First-principles data

HSE06 predicts that a (010) slab of cadmium mercury telluride CdHg2Te3 (space group Cc) (thickness t = 13.8 Å) (remark: doubtful: it includes the strain energy of another functional's geometry) has a surface energy of 0.2 J/m2.
OFR2 predicts that intermetallic CoPt2Ni (space group Pmm2) has a density of states within about 0.2 eV of the Fermi level of 1.063 states/eV per atom, a mean Fermi velocity of 3.087 10⁵ m/s, a spin polarisation near the Fermi level of -61.03 % and a largest spin moment on one atom of 1.968 μB.
HSE06 predicts that a (010) slab of sodium indium oxide Na5InO4 (space group Pmmn) (thickness t = 7.6 Å) has a mean distance to the nearest neighbour of 2.142 Å, a distance between the film's outermost nuclei of 6.995 Å and a shortest distance between two atoms of 2.034 Å.
r2SCAN predicts that a (11-20) slab of AlB2-type BaGa2 (space group P6/mmm) (thickness t = 4.4 Å) has a work function of 2.6 eV.
HSE06 gives InAl4As4Sb (space group Cm) a calculated band gap of 1.3 eV.
r2SCAN predicts that a neutral oxygen vacancy (V_O) in strontium tin oxide Sr6Sn2O (space group P21/c) (36-atom supercell) has a net spin moment of the cell of 0.000 μB and a largest spin moment on one atom of 0.000 μB.
PBEsol+DMFT predicts that a slab model of the (100) surface of iron rhodium germanide FeRh2Ge (slab thickness of about 8 Å, surface indexed in the ordered cell) has a largest lasting moment of a d shell in the paramagnet of 2.898 μB and a largest instantaneous moment of a d shell of 3.012 μB.
PBEsol predicts that a neutral nitrogen vacancy (V_N) (site 4 of 5) in In2B3N5 (space group Cm) (30-atom supercell) has a calculated widest gap near the Fermi level of 0.203 eV and a calculated gap between filled and empty levels of 0.000 eV.
PBEsol+DMFT predicts that an aluminum dopant on a nickel site (Al_Ni) in CuAu-type NiPt (substituted fraction x = 1/16) has a largest lasting moment of a d shell in the paramagnet of 0.423 μB and a largest instantaneous moment of a d shell of 1.070 μB.
PET-OMAD-S (machine-learned potential) gives intermetallic Ta2Nb7 (space group C2/m) (remark: without LO-TO splitting) a highest zone-center phonon of 184 cm-1.
HSE06 predicts that Mg2CdS2Se (space group Cmc21) has a calculated band gap of 3.4 eV.
r2SCAN predicts that a neutral gallium vacancy (V_Ga) (site 4 of 5) in Ga5N2P3 (space group Cm) (30-atom supercell) (remark: doubtful: the moment doesn't fit the electron count, so bands are partly filled on this k-mesh) has a net spin moment of the cell of 1.768 μB and a largest spin moment on one atom of 0.576 μB.